When W replacing Hf near the interface of amorphous HfO₂ on a single WS₂ layer (7-coordinated site (all O) in amorphous HfO₂, 2.2 Å away from interface 1) is calculated with HISS (remark: one site in one model; one charge is only metastable; the defect moves or rebonds away from this site; not converged with the cell's size; its depth differs with its charge; the same calculation in HSE06 missed its lab check), the (+1/0) charge transition level above the VBM of monolayer WS₂ is 2.77 eV and the (+1/-1) charge transition level above the VBM of monolayer WS₂ is 2.34 eV.